Computed values

InPtLi$_2$ (space group F-43m) ((110) surface orientation, in-plane transport direction orthogonal to [1-10], no grain boundaries, purely diffuse surface scattering) was studied in r²SCAN + a Boltzmann size-effect model (remark: not checked against measurements; its bulk resistivity comes from a calculation that missed its lab check), where its square-wire resistivity at 295 K and 5 nm linewidth equals 30.9 μΩ·cm, its square-wire resistivity at 295 K and 10 nm linewidth equals 19.6 μΩ·cm and its square-wire resistivity at 295 K and 20 nm linewidth equals 13.9 μΩ·cm.
Within r²SCAN + a Boltzmann size-effect model, In$_2$RuLi (space group Fm-3m) ((110) surface orientation, in-plane transport direction orthogonal to [1-10], no grain boundaries, purely diffuse surface scattering) (remark: not checked against measurements; its bulk resistivity comes from a calculation that missed its lab check) is found to have a square-wire resistivity at 295 K and 5 nm linewidth of 33.6 μΩ·cm, a square-wire resistivity at 295 K and 10 nm linewidth of 22.3 μΩ·cm and a square-wire resistivity at 295 K and 20 nm linewidth of 16.6 μΩ·cm.
rutile IrO$_2$ (monocrystalline with (100) top facet, current flow along [001], zero surface specularity) was studied in r²SCAN + a Boltzmann size-effect model (remark: not checked against measurements; its bulk resistivity comes from a calculation that missed its lab check), where its square-wire resistivity at 295 K and 5 nm linewidth equals 48.3 μΩ·cm, its square-wire resistivity at 295 K and 10 nm linewidth equals 30.0 μΩ·cm and its square-wire resistivity at 295 K and 20 nm linewidth equals 20.9 μΩ·cm.
Within r²SCAN + a Boltzmann size-effect model, Ag$_5$Ba (space group P6/mmm) ((10-11) surface orientation, in-plane transport direction orthogonal to [-12-10], no grain boundaries, purely diffuse surface scattering) (remark: not checked against measurements; its bulk resistivity comes from a calculation that missed its lab check) is found to have a square-wire resistivity at 295 K and 5 nm linewidth of 64.7 μΩ·cm, a square-wire resistivity at 295 K and 10 nm linewidth of 44.9 μΩ·cm and a square-wire resistivity at 295 K and 20 nm linewidth of 35.2 μΩ·cm.
Within r²SCAN + a Boltzmann size-effect model, Ni$_4$LuB (space group P6/mmm) ((0001) surface orientation, in-plane transport direction orthogonal to [11-20], no grain boundaries, purely diffuse surface scattering) (remark: not checked against measurements; its bulk resistivity comes from a calculation that missed its lab check) is found to have a square-wire resistivity at 295 K and 5 nm linewidth of 71.6 μΩ·cm, a square-wire resistivity at 295 K and 10 nm linewidth of 48.6 μΩ·cm and a square-wire resistivity at 295 K and 20 nm linewidth of 36.9 μΩ·cm.
Cu (space group Fm-3m) (monocrystalline with (111) top facet, current flow along [10-1], zero surface specularity) was studied in r²SCAN + a Boltzmann size-effect model (remark: not checked against measurements), where its square-wire resistivity at 295 K and 5 nm linewidth equals 10.9 μΩ·cm, its square-wire resistivity at 295 K and 10 nm linewidth equals 6.54 μΩ·cm and its square-wire resistivity at 295 K and 20 nm linewidth equals 4.23 μΩ·cm.
β-ZrSi (space group Cmcm) (monocrystalline with (010) top facet, current flow along [001], zero surface specularity) was studied in r²SCAN + a Boltzmann size-effect model (remark: not checked against measurements; its bulk resistivity comes from a calculation that missed its lab check), where its square-wire resistivity at 295 K and 5 nm linewidth equals 45.6 μΩ·cm, its square-wire resistivity at 295 K and 10 nm linewidth equals 28.8 μΩ·cm and its square-wire resistivity at 295 K and 20 nm linewidth equals 20.0 μΩ·cm.
Within r²SCAN + a Boltzmann size-effect model, hexagonal PbPt (grain-boundary-free, perfectly rough surfaces (p = 0), orientationally averaged) (remark: not checked against measurements; its bulk resistivity comes from a calculation that missed its lab check) is found to have a square-wire resistivity at 295 K and 5 nm linewidth of 42.2 μΩ·cm, a square-wire resistivity at 295 K and 10 nm linewidth of 29.9 μΩ·cm, a square-wire resistivity at 295 K and 20 nm linewidth of 23.8 μΩ·cm and a square-wire resistivity at 295 K and 50 nm linewidth of 20.3 μΩ·cm.
Within r²SCAN + a Boltzmann size-effect model, Ni$_3$Mo (space group Pmmn) (top surface (111), transport within that plane at right angles to [10-1], monocrystalline, completely diffuse boundary scattering, cell chosen with a < b) (remark: not checked against measurements; its bulk resistivity comes from a calculation that missed its lab check) is found to have a square-wire resistivity at 295 K and 5 nm linewidth of 37.8 μΩ·cm, a square-wire resistivity at 295 K and 10 nm linewidth of 29.3 μΩ·cm and a square-wire resistivity at 295 K and 20 nm linewidth of 25.0 μΩ·cm.
Nb2B3 (space group Cmcm) ((101) top surface, current in that plane and perpendicular to [10-1], single crystal with fully diffuse surfaces) was studied in r²SCAN + a Boltzmann size-effect model (remark: not checked against measurements; its bulk resistivity comes from a calculation that missed its lab check), where its square-wire resistivity at 295 K and 5 nm linewidth equals 46.9 μΩ·cm, its square-wire resistivity at 295 K and 10 nm linewidth equals 31.5 μΩ·cm and its square-wire resistivity at 295 K and 20 nm linewidth equals 23.7 μΩ·cm.
FeB-type TiSi (monocrystalline with (010) top facet, current flow along [001], zero surface specularity) was studied in r²SCAN + a Boltzmann size-effect model (remark: not checked against measurements; its bulk resistivity comes from a calculation that missed its lab check), where its square-wire resistivity at 295 K and 5 nm linewidth equals 78.2 μΩ·cm, its square-wire resistivity at 295 K and 10 nm linewidth equals 49.2 μΩ·cm and its square-wire resistivity at 295 K and 20 nm linewidth equals 34.3 μΩ·cm.
CuAu-type InMg (monocrystalline with (110) top facet, current flow along [001], zero surface specularity) was studied in r²SCAN + a Boltzmann size-effect model (remark: not checked against measurements; its bulk resistivity comes from a calculation that missed its lab check), where its square-wire resistivity at 295 K and 5 nm linewidth equals 24.7 μΩ·cm, its square-wire resistivity at 295 K and 10 nm linewidth equals 15.0 μΩ·cm and its square-wire resistivity at 295 K and 20 nm linewidth equals 10.2 μΩ·cm.
CrB-type YSi (grain-boundary-free, perfectly rough surfaces (p = 0), orientationally averaged) was studied in r²SCAN + a Boltzmann size-effect model (remark: not checked against measurements; its bulk resistivity comes from a calculation that missed its lab check), where its square-wire resistivity at 295 K and 5 nm linewidth equals 118 μΩ·cm, its square-wire resistivity at 295 K and 10 nm linewidth equals 78.5 μΩ·cm, its square-wire resistivity at 295 K and 20 nm linewidth equals 59.0 μΩ·cm and its square-wire resistivity at 295 K and 50 nm linewidth equals 47.9 μΩ·cm.
Within r²SCAN + a Boltzmann size-effect model, Au$_2$Y (space group I4/mmm) ((111) surface orientation, in-plane transport direction orthogonal to [1-10], no grain boundaries, purely diffuse surface scattering) (remark: not checked against measurements; its bulk resistivity comes from a calculation that missed its lab check) is found to have a square-wire resistivity at 295 K and 5 nm linewidth of 33.7 μΩ·cm, a square-wire resistivity at 295 K and 10 nm linewidth of 21.5 μΩ·cm and a square-wire resistivity at 295 K and 20 nm linewidth of 15.3 μΩ·cm.
CrB-type ScSi (space group Cmcm) ((100) top surface, current in that plane and perpendicular to [001], single crystal with fully diffuse surfaces) was studied in r²SCAN + a Boltzmann size-effect model (remark: not checked against measurements; its bulk resistivity comes from a calculation that missed its lab check), where its square-wire resistivity at 295 K and 5 nm linewidth equals 113 μΩ·cm, its square-wire resistivity at 295 K and 10 nm linewidth equals 69.0 μΩ·cm and its square-wire resistivity at 295 K and 20 nm linewidth equals 47.9 μΩ·cm.
AlWB MAB phase (grain-boundary-free, perfectly rough surfaces (p = 0), orientationally averaged) was studied in PBEsol + a Boltzmann size-effect model (remark: not checked against measurements; its bulk resistivity comes from a calculation that missed its lab check), where its square-wire resistivity at 295 K and 5 nm linewidth equals 92.9 μΩ·cm, its square-wire resistivity at 295 K and 10 nm linewidth equals 60.8 μΩ·cm, its square-wire resistivity at 295 K and 20 nm linewidth equals 44.3 μΩ·cm and its square-wire resistivity at 295 K and 50 nm linewidth equals 34.5 μΩ·cm.
Within r²SCAN + a Boltzmann size-effect model, Li2MgIn (space group Fm-3m) (averaged over orientations, single crystal with fully diffuse surfaces) (remark: not checked against measurements; its bulk resistivity comes from a calculation that missed its lab check) is found to have a square-wire resistivity at 295 K and 5 nm linewidth of 31.9 μΩ·cm, a square-wire resistivity at 295 K and 10 nm linewidth of 20.2 μΩ·cm, a square-wire resistivity at 295 K and 20 nm linewidth of 14.3 μΩ·cm and a square-wire resistivity at 295 K and 50 nm linewidth of 10.8 μΩ·cm.
Within RPBE + a Boltzmann size-effect model, AlTiAu$_2$ (space group Fm-3m) (monocrystalline with (111) top facet, current flow along [10-1], zero surface specularity) (remark: not checked against measurements; its bulk resistivity comes from a calculation that missed its lab check; the lattice has imaginary phonons at 295 K in one or more functionals) is found to have a square-wire resistivity at 295 K and 5 nm linewidth of 78.5 μΩ·cm, a square-wire resistivity at 295 K and 10 nm linewidth of 64.1 μΩ·cm and a square-wire resistivity at 295 K and 20 nm linewidth of 57.5 μΩ·cm.
Cu$_2$Sc (space group I4/mmm) (grain-boundary-free, perfectly rough surfaces (p = 0), orientationally averaged) was studied in RPBE + a Boltzmann size-effect model (remark: not checked against measurements; its bulk resistivity comes from a calculation that missed its lab check), where its square-wire resistivity at 295 K and 5 nm linewidth equals 41.1 μΩ·cm, its square-wire resistivity at 295 K and 10 nm linewidth equals 26.5 μΩ·cm, its square-wire resistivity at 295 K and 20 nm linewidth equals 19.1 μΩ·cm and its square-wire resistivity at 295 K and 50 nm linewidth equals 14.8 μΩ·cm.
rock-salt NbC ((111) surface orientation, in-plane transport direction orthogonal to [10-1], no grain boundaries, purely diffuse surface scattering) was studied in r²SCAN + a Boltzmann size-effect model (remark: not checked against measurements; its bulk resistivity comes from a calculation that missed its lab check), where its square-wire resistivity at 295 K and 5 nm linewidth equals 38.9 μΩ·cm, its square-wire resistivity at 295 K and 10 nm linewidth equals 31.2 μΩ·cm and its square-wire resistivity at 295 K and 20 nm linewidth equals 27.7 μΩ·cm.
Within r²SCAN + a Boltzmann size-effect model, Li5Ni3N3 (space group P-62m) ((10-10) top surface, current in that plane and perpendicular to [0001], single crystal with fully diffuse surfaces) (remark: not checked against measurements; its bulk resistivity comes from a calculation that missed its lab check) is found to have a square-wire resistivity at 295 K and 5 nm linewidth of 844 μΩ·cm, a square-wire resistivity at 295 K and 10 nm linewidth of 439 μΩ·cm and a square-wire resistivity at 295 K and 20 nm linewidth of 237 μΩ·cm.
hcp Re (space group P63/mmc) ((0001) top surface, current along [11-20], single crystal with fully diffuse surfaces) was studied in PBEsol + a Boltzmann size-effect model (remark: not checked against measurements; the lattice has imaginary phonons at 295 K in one or more functionals), where its square-wire resistivity at 295 K and 5 nm linewidth equals 29.4 μΩ·cm, its square-wire resistivity at 295 K and 10 nm linewidth equals 21.5 μΩ·cm and its square-wire resistivity at 295 K and 20 nm linewidth equals 17.6 μΩ·cm.
BeTa$_2$ (space group I4/mcm) (monocrystalline with (101) top facet, current flow along [11-1], zero surface specularity) was studied in r²SCAN + a Boltzmann size-effect model (remark: not checked against measurements; its bulk resistivity comes from a calculation that missed its lab check), where its square-wire resistivity at 295 K and 5 nm linewidth equals 60.5 μΩ·cm, its square-wire resistivity at 295 K and 10 nm linewidth equals 46.0 μΩ·cm and its square-wire resistivity at 295 K and 20 nm linewidth equals 39.0 μΩ·cm.
Within r²SCAN + a Boltzmann size-effect model, C54-TiSi$_2$ ((111) top surface, current along [1-10], single crystal, fully diffuse surfaces, axes chosen so that a < b < c) (remark: not checked against measurements; its bulk resistivity comes from a calculation that missed its lab check) is found to have a square-wire resistivity at 295 K and 5 nm linewidth of 31.1 μΩ·cm, a square-wire resistivity at 295 K and 10 nm linewidth of 21.0 μΩ·cm and a square-wire resistivity at 295 K and 20 nm linewidth of 15.8 μΩ·cm.